Calculated properties

Formula  Case  Theory  Remark  Average dynamical charge of Ti, Born (transverse) [e]  Average dynamical charge of Zr, Born (transverse) [e]  Average dynamical charge of Hf, Born (transverse) [e]  Average dynamical charge of O, Born (transverse) [e]
tetragonal (P42/nmc) Hf0.25Zr0.75O2 with Ti on 6.25% of the cation sites  stress-free, one quasi-random Zr23Hf7Ti2O64 cell  r2SCAN+rVV10  the cell is held, and may deform if free  5.10  5.43  5.38  -2.70